Formula; Functional; Remark; Result
gas-phase dissociation Mo(NtBu)Me → Mo(NtBu) + CH3; CCSD(T)//ωB97X-D3(BJ); "not checked against measurements; some of this molecule's thresholds have a large triples correction; a ground state's spin is unsure; spin-contaminated"; bond dissociation energy at 0 K 2.75 eV
CHCCC adsorbed on Sc/Si-terminated ScSi(010) (axes c < a < b); rev-vdW-DF2; -; "shortest bond from adsorbate C to surface Si 1.93 Å; shortest bond from adsorbate C to surface Sc 2.19 Å; longest C-C bond length within the adsorbate 1.41 Å; C-H bond length within the adsorbate 1.09 Å"